Simulation summary

Zn3IO6 in R3 by DFT (r2SCAN) → shear modulus 38 GPa, Young's modulus 104 GPa
Bi3SbS6 in P21/m by r²SCAN+rVV10 → shear modulus 11.6 GPa, Young's modulus 31.2 GPa
Mo3Pt3C in C2/m by DFT (r2SCAN) → shear modulus 121 GPa, Young's modulus 317 GPa
KNaBaCu4O8 in P21/m by r²SCAN+U → shear modulus 24 GPa, Young's modulus 63 GPa
HfPt5Zn in P4/mmm by DFT (r2SCAN) → shear modulus 81 GPa, Young's modulus 213 GPa
PtGe2 in Pnnm by DFT (r2SCAN) → shear modulus 59 GPa, Young's modulus 154 GPa
MgS in P4mm by DFT (r2SCAN) → shear modulus 48 GPa, Young's modulus 118 GPa
Re3TcC2 in P-6m2 by DFT (r2SCAN) → shear modulus 247 GPa, Young's modulus 616 GPa